Ba₂RuO₅(OH) [Cm] was studied in r2SCAN meta-GGA, where its main component Vzz of the EFG tensor at Ba equals 8.32 ×10²¹ V/m², its asymmetry parameter of the electric field gradient at Ba equals 0.88, its Ba quadrupolar coupling magnitude equals 47.5 MHz, its position of the highest-frequency peak in the barium NQR spectrum equals 26.6 MHz, its main component Vzz of the EFG tensor at Ru equals -11.2 ×10²¹ V/m² and its asymmetry parameter of the electric field gradient at Ru equals 0.76. Ti₆AuSn intermetallic [Pm3̄] was studied in r2SCAN meta-GGA, where its main component Vzz of the EFG tensor at Ti equals -2.60 ×10²¹ V/m², its asymmetry parameter of the electric field gradient at Ti equals 0.83, its Ti quadrupolar coupling magnitude equals 15.5 MHz, its position of the highest-frequency peak in the titanium NQR spectrum equals 3.08 MHz, its main component Vzz of the EFG tensor at Sn equals -0.32 ×10²¹ V/m² and its asymmetry parameter of the electric field gradient at Sn equals 0.55.